According to HSE06, as a correction to r²SCAN+rVV10, rhombohedral CsPrTe₂(101̄4) (R3̄m, #166) (against: GaAs) (remark: 4f levels left out) has a HSE06 ionization potential of 4.75 eV and an electron affinity (EA) from the HSE06 hybrid functional of 2.84 eV.
At the r2SCAN level, BiGaO3 (Ia-3) shows a ΔH_f of -1.6 eV per atom.
According to r2SCAN, trigonal ordered Hf₀.₅Zr₁.₅N (P3̄m1, #164) (remark: the magnetic order is undecided) has a net magnetization of 0.1 μB per atom.
According to r²SCAN+rVV10, monoclinic ScHf₂Ge₄VSe₁₂ (C2, #5) has a ferromagnetic stabilization energy relative to the lowest competing magnetic order of -44 meV per magnetic atom.
At the HSE06 level, monoclinic NaDyO₂ (C2/c, #15) (remark: 4f levels left out) shows a calculated lowest direct bandgap of 5.89 eV.
According to r²SCAN+rVV10, tetragonal thorium monosilicide (ThSi) (I4₁/amd, #141) has a net magnetization of 0.0 μB per atom.
According to r²SCAN+rVV10, a neutral vacant Se site (VSe) in rhombohedral ThMo₆Se₃S₅ (R3, #146) (Se-rich growth conditions) has an energy of formation of 3.7 eV.
At the r2SCAN level, orthorhombic Ca₃Au(021) (Pnma, #62) shows a work function of 2.9 eV.
At the r²SCAN+rVV10 level, CsYAl2Sb2Te2 (P-3m1) shows a volumetric mass density of 4.70 g/cm3, a signed distance to the hull of all other phases (positive above) of 116 meV/atom and a cohesive energy per atom of 3.73 eV per atom.
At the r2SCAN level, tetragonal Co₄PdGa₂Al₃ (P4/mmm, #123) shows an average volume per atom of 12 Å3/atom.
At the r2SCAN level, hexagonal Zr₄Sb₅ (P6₃/mcm, #193) shows a ΔH_f of -0.6 eV per atom.
At the r2SCAN level, monoclinic Co₇Zn₂ (C2/m, #12) shows a bulk elastic modulus of 184 GPa.
According to r2SCAN, the (001) surface of RaBa3SrO(O2)4 (P4/nmm) (atoms: as cut) has a semi-local DFT ionization potential (IP) of 4.52 eV and a semilocal electron affinity χ = E_vac − E_C of 1.76 eV.
At the r2SCAN level, tetragonal NaAuIn₃Pb (P4/nmm, #129) shows an average volume per atom of 27 Å3/atom.
According to HSE06, rhombohedral Ba₃Sb₂O₈ (R3̄m, #166) has a calculated bandgap energy of 4.6 eV.
At the PBEsol level, YbNi4Si (Cmmm) shows a volumetric mass density of 9.28 g/cm3 and an electronic DOS g(E_F) of 0.86 per eV per atom.